Calculated properties

At the rev-vdW-DF2 level, Ir_5 on fully CH3-terminated Si(111) (one CH3 on each top Si atom) (lowest-energy isomer identified, without surface reaction) (remark: the same calculation in r2SCAN+rVV10 missed its lab check; rests on an intact structure that is metastable against reacting with the surface) shows an E/atom above the bulk metal of 3.53 eV, an E_b/n relative to isolated gas-phase atoms (positive = bound) of 4.18 eV and an energy to split into supported clusters of 3 and 2 atoms of 5.02 eV.